With r2SCAN+rVV10, we obtain for SnIn2ZnO6 (space group Ibca) a G of 64 GPa and a modulus of elasticity in tension of 171 GPa. Calculations on AgCdInS3 (space group C222) with r2SCAN+rVV10 yield a mass per unit volume of 4.88 g cm⁻³, an energy relative to competing phases of 12 meV per atom and a cohesion energy of 3.35 eV/atom. Calculations on CdPd3La2 (space group Pmc21) with r2SCAN meta-GGA yield a mass per unit volume of 8.71 g cm⁻³, an energy relative to competing phases of 27 meV per atom, a cohesion energy of 4.31 eV/atom and a density of states at the Fermi level of 0.46 per eV per atom. Calculations on Ti3Ba3O8 (space group Cmcm) with HSE06 hybrid DFT yield a net magnetization of 0.0 μB per atom.